{"formula": "elemental silicon", "case": "Bi–C complex (Bi_Si–C_Si), charge 0, C3v symmetry, local vibrational mode: the only one, 2-fold degenerate", "xc": "HSE06 at r2SCAN's lattice", "harmonic frequency calculated in the 64-atom host supercell with one k-point [1/cm]": 710}
{"formula": "NH2/NH-terminated β-Si3N4(0001) (6.0 NH2 nm⁻², 6.0 NH nm⁻²)", "case": "band of the wag of NH2 bonded to two Si (one mode per cell) at the reacting site before the step N-MoCl4* + NH3 → N-MoCl3(NH2)* + HCl (earlier: MoCl5 binds at N-H and loses Cl as HCl; one surface proton had also moved), in-plane cell area of 1.5 nm²", "xc": "DFT (PBEsol)", "remark": "such values missed their lab check in r2SCAN+rVV10", "harmonic normal-mode frequency [1/cm]": 1244}
{"formula": "a-SiO2 with 4.1 surface OH sites per nm²", "case": "band of the bend of OH bonded to Si (mixed with the rock of CH3 bonded to N; 2 modes per cell) at the reacting site after the step O-H* + O-Hf(C5H5)(NMe2)2* → (O)2Hf(C5H5)(NMe2)* + HNMe2 (earlier: HfCp(NMe2)3 binds at O-H and loses NMe2 as HNMe2), in-plane cell area of 1.5 nm²", "xc": "r2SCAN+rVV10", "remark": "such values missed their lab check in r2SCAN+rVV10; one small patch, and a learned potential made the glass; the product may have lower forms", "intensity-weighted average harmonic wavenumber [1/cm]": 1143, "harmonic frequency with H replaced by D [1/cm]": 845}